At the PBEsol ΔSCF on r2SCAN+rVV10 geometries level, a C atom (in C4H13N2Si; bonded to 3 H and N; one of 4 alike) of the adsorbed product of the step O-H* + SiH(NMe2)3 → O-SiH(NMe2)2* + HNMe2 on non-crystalline SiO$_2$ carrying 4.1 OH per nm² of surface (coverage 0.69 per nm²) (remark: its lab check passed, but had no case like this; one small patch, and a learned potential made the glass; the surface is metastable, as it has a lower form; the product may have lower forms) shows a C 1s BE (vs. E$_{vac}$ of the adsorbate-free surface, one-point calibration to experiment) of 291.23 eV.